{"formula": "matlockite (ClFPb)", "sg": "P4/nmm", "xc": "r2SCAN meta-GGA", "min. optical phonon freq. at Γ (imag. as negative) [cm-1]": 45.49}
{"formula": "O₆Pb₂SnTi", "sg": "P4mm", "xc": "HSE06 hybrid DFT", "computed Eg (direct) [eV]": 3.483}
{"formula": "AlC₂GaMo₄", "sg": "P6̄m2", "xc": "DFT (PBEsol)", "atomic volume [Å^3/atom]": 13.0}
{"formula": "Au₂CsK", "sg": "P4/mmm", "xc": "PET-OMat-S (machine-learned potential)", "C44 [GPa]": 6.94}
{"formula": "Sc2AlN3", "sg": "I4/mmm", "case": "+3% uniaxial strain along [110], other dimensions held", "xc": "r2SCAN meta-GGA", "energy relative to the unstrained structure [meV/atom]": 10.41, "σ (uniaxial, tension positive) [GPa]": 9.969}
{"formula": "N₃Ta₂Zr", "sg": "C2/m", "case": "at 10 GPa", "xc": "DFT (PBE)", "longest Zr bond length in the first coordination shell [Å]": 2.257, "(V − V0)/V0 [%]": -3.088}
{"formula": "H2TaBiS6", "sg": "R3", "xc": "DFT-LDA", "average DOS within approximately ±0.2 eV of the Fermi level [states/eV per atom]": 0.553}
{"formula": "Co₄Ge₄SrZr", "sg": "C2/m", "case": "+0.75% biaxial strain in the (010) plane", "xc": "DFT (PBEsol)", "a [Å]": 10.90, "lattice constant b [Å]": 3.874, "unit-cell parameter c [Å]": 7.848, "D_calc [g/cm^3]": 7.561, "mean nearest-neighbour distance [Å]": 2.431, "min. Ge–1NN distance [Å]": 2.269}
{"formula": "HfMoPb₂S₄", "sg": "P6̄m2", "case": "+4.5% uniaxial strain along [1-100]", "xc": "optB88-vdW", "atomic volume [Å^3/atom]": 23.6}
{"formula": "Pb5Sn5S6Te4", "sg": "Cm", "xc": "DFT (PBEsol)", "a [Å]": 30.55, "lattice constant b [Å]": 4.273, "unit-cell parameter c [Å]": 8.635, "D_calc [g/cm^3]": 6.929, "mean nearest-neighbour distance [Å]": 2.882, "β (conventional cell) [degrees]": 97.32}
{"formula": "WMoO6", "sg": "P4cc", "case": "+1% biaxial strain in the (001) plane", "xc": "HSE06@PBE", "computed E_gap [eV]": 2.32}
{"formula": "FeNiCdZn", "sg": "Pmm2", "case": "+2.4% biaxial strain in the (001) plane", "xc": "MACE-MPA-0 (machine-learned potential)", "energy relative to the unstrained structure [meV/atom]": 7.295, "mean in-plane stress σ∥ (positive = tensile) [GPa]": 3.261}
{"formula": "Al₅Mo₃", "sg": "Pmmm", "xc": "DFT (PBE)", "average DOS within approximately ±0.2 eV of the Fermi level [states/eV per atom]": 0.624}
{"formula": "BLiS₂", "sg": "R3m", "case": "at 4 GPa", "xc": "PW91", "atomic volume [Å^3/atom]": 14.4}
{"formula": "GeO₄Si", "sg": "Cmmm", "xc": "GW (G0W0@LDA)", "computed Eg (direct) [eV]": 5.501}
{"formula": "Rb2LiLuCl6", "sg": "R-3m", "xc": "WC", "electron band mass [m_e]": 1.05}